Calculated properties

Compound, Space group, Case, Functional, Remark, Result
α-cristobalite SiO₂(101) with an F coverage of 4.9 nm⁻², -, "ligand transfer F* + HCl → Cl* + HF, which hands Cl to a top Si atom (originally bonded to 3 O and 1 F), in-plane supercell area: 1.63 nm2", rev-vdW-DF2//r²SCAN+rVV10, not checked against measurements, "adsorption energy of the reactant in the initial state, negative when bound -0.17 eV; reaction energy from the separated reactants to the separated products 0.48 eV; energy change from the separated reactants to the products as adsorbed, desorption not included 0.31 eV; desorption energy of the gaseous reaction product 0.17 eV"
pair of neutral H and W atoms in vacuum, -, "lowest-lying state found, classical elastic scattering, repulsive part of the interaction, vs. relative kinetic energy", scalar-relativistic LDA, not checked against measurements, momentum transfer cross-section σ_mt at a collision energy of 100 eV 1.18 Å²; momentum transfer cross-section σ_mt at a collision energy of 300 eV 0.581 Å²; momentum transfer cross-section σ_mt at a collision energy of 1000 eV 0.225 Å²; momentum transfer cross-section σ_mt at a collision energy of 3000 eV 0.0834 Å²
Rh, Fm-3m, "free-standing 1.76 nm thick (111) film, 8 atomic layers, with 8 H atoms/nm² adsorbed in an ordered layer on the top face", r2SCAN meta-GGA, "magnetic here, unlike the bulk, perhaps spuriously; functionals differ widely on its moments", DOS(E_F) normalised by the number of atoms in the conductor 1.38 states/(eV atom)
ruthenium monosilicide (RuSi), Pm3̄m, "randomly distributed substitutional Si on Ru sites, Ru-site fraction 24%, overall site fraction 11.8/100, no phonons, direction-averaged", PBEsol + Kubo-Greenwood, "not checked against measurements; the true value may be far higher, owing to localization; the lattice partly rebuilt itself on relaxing; a cell changed shape, which a film might not allow; not fully relaxed", ρ_0 365 μΩ cm; specific residual resistivity of the defects ρ_0/c 31 μΩ cm per % of sites
reaction Mo((CH3)3CN)2Cl2* + AlH3* → Mo((CH3)3CN)2Cl* + AlH3Cl* on Mo(110), -, -, harmonic transition-state theory on r²SCAN+rVV10//rev-vdW-DF2, "the same calculation in rev-vdW-DF2 missed its lab check on barriers; a lower path, on which other bonds change too, may exist; the barrier may be far too high, as the path may not begin at the reactant's lowest pose", "log10 of the forward rate constant in s⁻¹ at 200 °C, per site at unit coverages 3.8; log10 of the forward rate constant in s⁻¹ at 300 °C, per site at unit coverages 5.2; log10 of the forward rate constant in s⁻¹ at 400 °C, per site at unit coverages 6.2"
the gas-phase ion-pair formation e⁻ + WSF2 → WSF⁺ + F⁻ + e⁻, -, -, PBE0-D3(BJ)//ωB97X-D3(BJ), not checked against measurements, thermochemical threshold E_th(0 K) 11.11 eV
β-Si3N4(0001) with 6.0 NH2 and 6.0 NH per nm², -, "Hf atom (in Cl2Hf; bonded to 2 Cl, and to 4 N of the surface) of the adsorbed product of the step N-H* + N-HfCl3* → (N)2HfCl2* + HCl (earlier: HfCl4 binds at N-H and loses Cl as HCl), coverage 0.67 per nm²", r²SCAN ΔSCF on r²SCAN+rVV10 geometries, "its lab check passed, but had no case like this; its calibration, in a metal, may not carry over; the product may have lower forms; less sure for a transition metal in a compound", "Hf 4f7/2 binding energy (referenced to the vacuum level of the adsorbate-free surface, calibrated to one measured line) 20.10 eV"
gaseous Ir(O2CH)⁺, -, "doublet, cation of: (formato)iridium", ωB97X-D3(BJ), -, Ir Hirshfeld charge 0.81 e; Hirshfeld charge on the formato ligand 0.19 e; Hirshfeld spin population ρ_spin(Ir) 1.00; Hirshfeld spin population on the formato ligand 0.00
gaseous methylsilane (SiH3Me), -, "Si atom (bonded to 3 H and C), isolated molecular species", RPBE ΔSCF on r²SCAN+rVV10 geometries, -, "E_B(Si 2p3/2) (E_vac = 0, calibrated to one experimental line) 106.63 eV; ΔBE(Si 2p3/2) vs. gas-phase SiH₄ (reference Si bonded to 4 H) -0.47 eV"
gas-phase dissociation Si(vinyl)Cl3 → SiCl3 + C2H3, -, -, ωB97M-V//ωB97X-D3(BJ), not checked against measurements, 0 K bond dissociation energy 4.35 eV
zinc-blende AlP, F-43m, "Sn on P's site, charge -1", r²SCAN + T-matrix, not checked against measurements; the defect's scattering is probably a little low; a weak resonance can come from the cell's size, resonance frequency for phonon scattering 2.4 THz
aqueous Si-O scission with F⁻ as the etching species (SiF₃-OSi(OSiH₃)₃ cluster for SiO₂), -, "extra explicit H2O: 3, etchant: 1 M, path: second alternative to the lowest found, mechanism: associative", ωB97M-V/C-PCM//B3LYP-D4, "this method missed its lab check; rough, as a constrained structure stands in for a saddle", "overall free-energy barrier ΔG‡ (25 °C, largest climb from the reactants or any earlier minimum) 41.1 kJ/mol"
"aqueous conversion of [Cu(CHN4)(H2O)2] (T-shaped, singlet, ligand bound by 1 ring N) to [Cu(CHN4)(H2O)] (linear, singlet, ligand bound by 1 ring N)", -, "balanced by liquid water; ligand, in any protonation state: tetrazolate", r²SCAN-D4/SMD//B3LYP-D4 with no outer waters, not checked against measurements; a structure keeps a stray imaginary mode, change in standard Gibbs free energy at 25 °C -1.8 kJ/mol
a-InGaZnO (In:Ga:Zn = 4:2:3), -, "O atom (bonded to 1 In, 1 Ga and 1 Zn; 3.31 Å from the defect) at an O vacancy (charge +2; the missing O was bonded to 1 In, 1 Ga and 2 Zn; nearest metals Zn at 2.3 Å, Zn at 2.3 Å, Ga at 2.9 Å, Ga at 3.2 Å and In at 3.7 Å)", r2SCAN meta-GGA, such values missed their lab check; a learned potential made the glass; includes a lasting rearrangement of the glass, nuclear quadrupole coupling constant C_Q of ¹⁷O 5.51 MHz; asymmetry parameter η of the electric field gradient tensor 0.35
MgO, Fm-3m, "Mn on Mg's site, in its lowest form at each charge", r2SCAN meta-GGA, not checked against measurements, "charge-state +1 relaxation volume, Fermi level pinned to the valence band edge 0.8 Å³; relaxation volume at charge +1, Fermi level at the bottom of the conduction band 10.6 Å³"
amorphous InGaZnO4 (cooled at 3 K/ps), -, "O atom (bonded to 1 Ga and 2 Zn; 3.08 Å from the defect) at an O vacancy (charge 0; the missing O was bonded to 1 In, 1 Ga and 2 Zn; nearest metals Ga at 1.7 Å, Zn at 1.7 Å, In at 2.6 Å, Zn at 2.8 Å and Ga at 3.7 Å)", HSE06 on r²SCAN geometries, such values missed their lab check; a learned potential made the glass, nuclear quadrupole coupling constant C_Q of ¹⁷O 4.79 MHz
reaction Ir(cod)(Cp)* → Ir(cyclo[CCH2CH2CHCHCH2CH2CH])(Cp)* + H* on Ir(111), -, "cod: 1,5-cyclooctadiene", r²SCAN+rVV10//rev-vdW-DF2, this method puts whole depositions too far uphill, reaction energy with each species adsorbed separately -3.00 eV
TS2 for NH₃-assisted In–As hydrolysis of In(OH)₂(H₂O)-AsH₂ (InAs cluster model) in water, -, "3 further explicit waters, etchant at 1 mol/L, a path on which the metal first binds the new group; at this point: 3 H transfers", B3LYP-D4/C-PCM, -, In(central)–As(leaving) bond length 2.637 Å; magnitude of the imaginary frequency ν‡ 1146 cm⁻¹
clean In₀.₂₅Ga₀.₇₅N(101̄0) surface, -, "reaction NH3(g) → NH2* + H* (dissociative adsorption; NH2 goes to the Ga atom and H to the N atom) at two bonded surface atoms (bare Ga and bare N), 1.39 nm² simulation cell", r²SCAN+rVV10, one random arrangement of the alloy, "change in activation energy on including ZPE, with the adsorbed state as the initial state -0.14 eV; ZPE correction to the apparent activation barrier, measured from the separated reactants -0.03 eV; ZPE contribution to the adsorption energy of the precursor state before reaction 0.12 eV; zero-point vibrational contribution to the energy of reaction, with the separated reactants as the zero of energy and the product as the final state 0.07 eV"
cyclo[CH₂CH₂CH₂CH₂CH₂CH₂]* → cyclo[CH₂CH₂CH₂CH₂CH₂CH]* + H* on Cu(111), -, -, harmonic transition-state theory on rev-vdW-DF2, this method missed its lab check on barriers, "log10(k_1/s⁻¹), forward step, T = 200 °C -1.6; log10(k_1/s⁻¹), forward step, T = 300 °C 0.8; log10(k_1/s⁻¹), forward step, T = 400 °C 2.5; log10 of the reverse rate coefficient in s⁻¹ per surface site at 300 °C, for unit coverages of the reacting species 9.0; log10 of the reaction probability per gas-surface collision at 300 °C -10.0"
amorphous Ga-Zn oxide (Ga:Zn = 2:1), -, "Zn atom (with a share of the trapped electrons; neighbours O at 1.83 and 2.14 Å; nearest metal Ga at 2.35 Å; 1.29 Å from the defect) at an O vacancy (charge 0; the missing O was bonded to 1 Ga and 2 Zn; nearest metals Zn at 1.3 Å, Ga at 1.8 Å, Zn at 2.8 Å, Ga at 3.0 Å and Zn at 3.1 Å)", r²SCAN ΔSCF, not checked against measurements; a learned potential made the glass; includes a lasting rearrangement of the glass, "Zn 2p chemical shift in binding energy, referenced to the average of all Zn sites in the defect-free film 0.03 eV"
gas-phase dissociation GaCl2(NMe3) → GaCl2 + NMe3, -, -, r²SCAN-D4//ωB97X-D3(BJ), not checked against measurements, 0 K bond dissociation energy 1.24 eV
gas-phase reaction W(O)HBr3 → WOBr2 + HBr, -, -, PBE0-D3(BJ), not checked against measurements; a ground state's spin is unsure, ΔrH(298 K) 160.9 kJ/mol; reaction entropy at 298 K and 1 bar 161 J/(mol K)
reaction 2 CoCp2(g) + 5 Al(CH3)3(g) + 35/2 H2(g) → Co2Al5(s) + 10 C2H4(g) + 15 CH4(g), -, -, optB88-vdW//rev-vdW-DF2, "this method missed its lab check, putting depositions too far uphill", "electronic energy change of the reaction, ΔE -14.00 eV; free energy of reaction, ΔG_r, at 200 °C and a partial pressure of 1 bar for each gas -11.39 eV; free energy of reaction, ΔG_r, at 300 °C and a partial pressure of 1 bar for each gas -11.41 eV; free energy of reaction, ΔG_r, at 400 °C and a partial pressure of 1 bar for each gas -11.34 eV"